Computed values

We ran PBEsol ΔSCF on r2SCAN+rVV10 geometries on a surface Ga atom (bonded to 3 O, and to C of the adsorbate; 0.8 Å below the adsorbate-free surface's top heavy atom) beside the adsorbed product of the step AlMe2* → AlMe* + Me* (earlier: AlMe3 monomer dissociates at its bond to Me) on bare amorphous InGaZnO4 (coverage 0.86 per nm²) (remark: its lab check passed, but had no case like this; one small patch, and a learned potential made the glass; its calibration, in a metal, may not carry over; the product may have lower forms) and found that its core-level Ga 2p3/2 binding energy (from the vacuum level of the adsorbate-free surface, calibrated to one measured line) is 1122.91 eV. When the removal of one surface atom as InBr3(g) on initially bare C-type (bixbyite) In2O3(111) after HBr adsorption to a surface coverage of 3.4 per square nanometer (periodic surface cell, 1.78 nm² in area) is calculated with HSE06//r2SCAN+rVV10 (remark: not checked against measurements; an upper bound), the removal energy (at the easiest site found, with any ligands taken from the surface) is 4.04 eV. When the loss of one H atom from adsorbed BH3 to the Mo(110) surface, leaving BH2* and H*, at a chlorine precoverage of 8.9 atoms per nm² (slab area 1.12 × 10⁻¹⁴ cm² per cell) is calculated with rev-vdW-DF2 (remark: this method missed its lab check on clean surfaces' barriers), the energy of the transition state less that on the clean surface, both relative to the gas is 1.68 eV. We ran r2SCAN+rVV10 on a P4mm PbZr0.5Ti0.5O3(001) slab between two NiO2-terminated LaNiO3(001) electrodes held at the same potential (17 cation planes thick, ending in PbO, ordered alloy, cubic perovskite LaNiO3 strained to fit the film, abrupt single-domain model) (remark: not checked against measurements; the electrode is strained by up to 5.1%) and found that its out-of-plane strain in the film's middle (relative to the bulk at the same in-plane lattice) is -0.9 %. When Y in place of Hf paired with a vacancy of O at the 180° domain wall on (100) in polar orthorhombic (Pca21) HfO2 (with the tetragonal pattern reversed and the polar layers in register, charge +1, defect at (0, 0, 0) and (0.25, -0.25, -0.25) of the non-polar parent's cell, 3-fold O site, one defect per 51 Å² of wall) is calculated with HSE06 on r2SCAN+rVV10 geometries (remark: not checked against measurements; the defect changes its form as the wall passes; uncorrected for its images' field, which can attract the wall), the size of its energy difference between the two domains is 0.126 eV. We ran harmonic transition-state theory on rev-vdW-DF2 on the decomposition of surface-bound CF2C(O)CHC(CF2)O to surface-bound CF2C(O)CHC(CF)O and fluorine adatom on Cu(111) (remark: this method missed its lab check on barriers) and found that its log10 of the forward rate constant in s⁻¹ (200 °C) is 3.4, its log10 of the forward rate constant in s⁻¹ (300 °C) is 5.2, its log10 of the forward rate constant in s⁻¹ (400 °C) is 6.4 and its log10 of the backward rate constant in s⁻¹ (300 °C, per site at unit coverages) is 7.0. We ran ωB97M-V//r2SCAN+rVV10 on RuCp2 adsorbed on amorphous HfO2 with 6.7 F per nm² (non-dissociative adsorption, θ = 0.84 nm⁻²) (remark: not checked against measurements; one small patch, and a learned potential made the glass; the surface is metastable, as it has a lower form) and found that its adsorption energy (negative if bound) is -1.19 eV. When the rutile modification of TiO2 ((100) film at -0.5% biaxial strain, space group Pnnm) is calculated with r2SCAN+rVV10 (remark: not checked against measurements), the calculated band gap is 2.23 eV. We ran PBE0-D3(BJ) on r2SCAN+rVV10 geometries on one N2 molecule in hydrogenated amorphous carbon (a-C:H) with 36% H (modelled as C96H54) (remark: not checked against measurements; the glass is a bond-switching model; for the intact gas, which may also react with the glass) and found that its solution energy at the lowest site (from the free gas, negative if bound, median over 5 cells) is -0.26 eV. We ran r2SCAN molecular dynamics on one impact of a neutral 6.8 eV Xe atom on adsorbate-free Pt(111) (30° off normal, 0 K slab, initial line of flight 1.73 and 1.21 Å from two Pt atoms of the top layer, depth z positive into the slab from the outermost host atom) (remark: one trajectory, not a mean) and found that its kinetic energy of the projectile (at 119.4 fs) is 1.48 eV, its kinetic energy of the projectile (at 161.4 fs) is 2.35 eV, its kinetic energy of the projectile (at 197.4 fs) is 2.60 eV, its kinetic energy of the projectile (at 233.4 fs) is 2.63 eV, its kinetic energy of the projectile (at 305.4 fs) is 2.54 eV and its kinetic energy of the projectile (at 341.4 fs) is 2.50 eV. We ran CCSD(T)//ωB97X-D3(BJ) on the ion-pair process e⁻ + ZnCl(OSiH3)(g) → ZnCl⁻(g) + SiH3O⁺(g, rearranged) + e⁻ (remark: not checked against measurements) and found that its thermochemical threshold energy at 0 K is 8.61 eV. When a short-circuited Mo(110)/Hf0.5Zr0.5O2(001)/Mo(110) capacitor with a polar Pca2_1 film (8 cation planes thick, ordered alloy, bcc Mo strained to fit the film, abrupt single-domain model, polarization counted from cubic fluorite, with 1 O added for each outermost cation at its top interface, polarized toward the top interface) is calculated with LDA on r2SCAN+rVV10 geometries (remark: not checked against measurements), the shift of the top interface's electron barrier from the stoichiometric interface's is 0.16 eV. When a freestanding 1.12-nm-thick (10-10)-oriented thin film of MoP (P-6m2) (8 atomic layers thick, inequivalent surfaces, P-terminated top covered by an ordered nitrogen overlayer at 9.7 atoms nm⁻²) is calculated with DFT-r2SCAN (remark: not checked against measurements; the adsorbed layer is unstable against desorbing as molecules), the adsorption energy per N atom (against ½ N2, negative if bound, without zero-point energy) is 1.06 eV. We ran DFT-r2SCAN on a freestanding nanowire (growth direction [110], diameter 1.04 nm) of Au (Fm-3m) (14 atoms per unit cell) and found that its share of the bulk's bonds lost in the ideal cut (bonds of up to 3.5 Å) is 25 % and its share of undercoordinated atoms in the ideal cut is 71 %. When the Ga-Zn pair (Ga_Si–Zn_Si) in diamond cubic Si (minimum-energy configuration at every charge state) is calculated with DFT-HSE06, the change in formation energy at a hydrostatic volume change of -1.5% (charge -1, Fermi level at the valence band top) is 74 meV, the change in formation energy at a hydrostatic volume change of +1.5% (charge -1, Fermi level at the valence band top) is -79 meV, the change in formation energy at -2% biaxial strain in the (001) plane in the most favourable orientation (charge -1, Fermi level at the valence band top) is -35 meV, the change in formation energy at +2% biaxial strain in the (001) plane in the most favourable orientation (charge -1, Fermi level at the valence band top) is -343 meV, the change in formation energy at -1% strain under uniaxial stress along [110] in the most favourable orientation (charge -1, Fermi level at the valence band top) is -102 meV and the change in formation energy at +1% strain under uniaxial stress along [110] in the most favourable orientation (charge -1, Fermi level at the valence band top) is -113 meV. When an O2_i molecule in a-In-Ga-Zn-O at an In:Ga:Zn atomic ratio of 1:2:1 (site bordering a void, geometry at charge 0: spin-triplet O2, both O atoms without metal bonds) is calculated with DFT-r2SCAN (remark: a learned potential made the glass; not checked against measurements, and a related check on crystals missed; one site in one model), the transition level below conduction band (0/-1) is 0.52 eV. When adsorbed Pd cluster of size n = 6 on Ru(0001) (adsorbed without reacting with the surface) is calculated with r2SCAN+rVV10 (remark: this method missed its lab check; a larger cell may hold a lower, longer shape), the energy of the heaped or upright form less the flat-lying form is 1.59 eV. We ran harmonic transition-state theory on RPBE//rev-vdW-DF2 on the reaction CH3OH* + Cl* → CH3O* + HCl* on Rh(211) (remark: freeing the products takes more than this barrier; only an estimate, as no saddle converged; a reactant or product has no intact minimum) and found that its log10 of the forward rate constant in s⁻¹ (200 °C, per site at unit coverages) is 0.7, its log10 of the forward rate constant in s⁻¹ (300 °C, per site at unit coverages) is 2.9 and its log10 of the forward rate constant in s⁻¹ (400 °C, per site at unit coverages) is 4.5. We ran rev-vdW-DF2//r2SCAN+rVV10 on the reaction PH3(g) → PH2* + H* (dissociative adsorption; PH2 goes to the Si atom and H to the Ge atom) at the two atoms of one dimer (bare Si and bare Ge) on clean Si0.75Ge0.25(001)-2×1, strained to the lattice of Si (−1.0%) (2.36 nm² cell) (remark: not checked against measurements; one random arrangement of the alloy) and found that its adsorption energy before reaction (negative if bound) is -1.11 eV and its reaction energy (from the separated reactants to the product) is -1.58 eV. When the reaction [C4H12NSi]* + Ru(tmm)(CO)3 → [C4H12NSi]Ru(tmm)(CO)2* + CO (Ru(tmm)(CO)3 = tricarbonyl(trimethylenemethane)ruthenium) at a full inhibitor layer of bis(dimethylamino)dimethylsilane (bound by SiMe2(NMe2)2 + H* → SiC4H12N* + C2H7N; 1.8 per nm²), less one molecule per cell, on a-Al2O3 (7.2 OH/nm²) (10 Pa gas pressure, 1.11 nm² cell) is calculated with transition-state theory on rev-vdW-DF2//r2SCAN+rVV10 (remark: not checked against measurements; an unconfirmed saddle; one patch of a glass that a learned potential made; the slab has a lower form; with estimated vibrations), the log10 of the net rate per site in s⁻¹, ignoring competing reactions (150 °C) is -17.4, the log10 of the net rate per site in s⁻¹, ignoring competing reactions (250 °C) is -14.1 and the log10 of the net rate per site in s⁻¹, ignoring competing reactions (350 °C) is -11.8. When 6.9 S atoms per nm² between two CsCl-type NiAl(110) crystals (from bottom to top, no twist between close-packed directions) is calculated with DFT-r2SCAN (remark: an idealized interface), the net Bader charge per area of the S is -8.6 e/nm². When the gas-phase dissociative electron attachment e⁻ + AlHPh → AlPh + H⁻ is calculated with r2SCAN-D4//ωB97X-D3(BJ) (remark: not checked against measurements), the thermochemical threshold energy at 0 K is 1.54 eV. When the reaction SiI3OC(CH3)(CHC(CH3)(O))* → acac* + SiI3* on Ru/Si-terminated CsCl-type RuSi(110) (acac: acetylacetonate) is calculated with harmonic transition-state theory on optB88-vdW//rev-vdW-DF2 (remark: the same calculation in rev-vdW-DF2 missed its lab check on barriers; it probably has a faster way to split; only an estimate, as no saddle converged), the log10 of the backward rate constant in s⁻¹ (300 °C, per site at unit coverages) is -3.8 and the log10 of the reaction probability per collision from the gas (300 °C) is 0.0. We ran ωB97M-V//ωB97X-D3(BJ) on the gas-phase dissociation AlMe(OSiMe3)⁻ → AlMe + OSiMe3⁻ (remark: not checked against measurements) and found that its dissociation energy at 0 K is 2.39 eV.